compound & symmetry & case & functional & result \\
\hline
Y$_2$PF$_3$ & Cmmm & - & rVV10 & volume per atom 24.2 Å³ per atom \\
NbP$_2$ & C2/m & - & PBEsol & volume per atom 15.6 Å³ per atom \\
MnNiGa2 & Fm-3m & - & PBE & ⟨v$_F$⟩ 3.423 10⁵ m/s \\
TaAs & I4$_1$md & -1.5% biaxial strain in the (001) plane & PBE & strain energy per atom 7.573 meV per atom; direction-averaged in-plane stress σ$_{ip}$ (positive for tension) -4.703 GPa \\